Calculated properties

| Compound | Symmetry | Method | min. optical phonon freq. at Γ (imag. as negative) [cm⁻¹] |
|---|---|---|---|
| CdHgCl2Br2 | P21/m, monoclinic | PET-OMat-S+D3(BJ) (machine-learned potential) | 13.81 |